First-principles data

compound & expt. & functional & isotropic shear modulus [GPa] & isotropic Young's modulus [GPa] & isotropic Poisson's ratio & elastic constant C11 [GPa] & elastic constant C12 [GPa] & elastic constant C13 [GPa] \\
\hline
alpha-tin selenide & shear modulus 16 GPa (α), Young's modulus 26.4 GPa (ultrasonic pulse echo), Poisson's ratio 0.37 (ultrasonic pulse echo) & BEEF-vdW & 12.5 & 31.1 & 0.240 & 33.8 & 5.7 & 7.6 \\